Computed values

the reaction Mo(N(CH3)2)4(g) + 8 H2O(g) → Mo(s) + 8 CO(g) + 20 H2(g) + 2 N2(g)
functional: ωB97M-V with measured sublimation enthalpies
remark: this method missed its lab check
enthalpy change of the reaction at 298 K: 10.20 eV

reaction Ir(EtCp)(chd)(g) + 3/2 HCHO(g) → Ir(s) + C6H6(g) + 7/2 C2H4(g) + 3/2 CO(g), chd: 1,3-cyclohexadiene
functional: ωB97M-V with measured sublimation enthalpies
remark: this method missed its lab check
enthalpy change of the reaction at 298 K: 0.72 eV